Mg₃MoN₄ [Pmn2₁], Mo-on-Mg antisite (Mo_{Mg}), 4b site (0.25, 0.33, 0.5) | r2SCAN with HSE06 band edges | (+/0) thermodynamic transition level above the valence band edge 2.98 eV | (+/0) thermodynamic transition level below the conduction band edge 1.27 eV | (0/-) thermodynamic transition level above the valence band edge 3.82 eV | (0/-) thermodynamic transition level below the conduction band edge 0.44 eV
BeAs₂ [C2/c], O substitutional on As (O_{As}), crystallographic site 8f, atomic coordinates (0.17, 0.06, 0.93) | DFT-HSE06 | (0/-) thermodynamic transition level above the valence band edge 0.36 eV | (0/-) thermodynamic transition level below the conduction band edge 0.65 eV | (-/2-) thermodynamic transition level above the valence band edge 0.88 eV | (-/2-) thermodynamic transition level below the conduction band edge 0.13 eV
N-niobia, O vacancy (V_{O}), Wyck. 4i, x/a = 0.3, y/b = 0, z/c = 0.78 | DD-RSH-CAM (remark: further charges may be stable; By its imaginary polar vibration the perfect crystal would distort at 0 K, and these numbers are for the undistorted form) | (2+/+) thermodynamic transition level above the valence band edge 3.01 eV | (2+/+) thermodynamic transition level below the conduction band edge 1.16 eV
beta-gallia, complex formed by a C substitutional on O and a Mg substitutional on Ga (C_{O}–Mg_{Ga}) | DFT-HSE06 (remark: the host may rearrange around C_O–Mg_Ga(+3)) | (3+/2+) thermodynamic transition level above the valence band edge 2.37 eV | (3+/2+) thermodynamic transition level below the conduction band edge 1.81 eV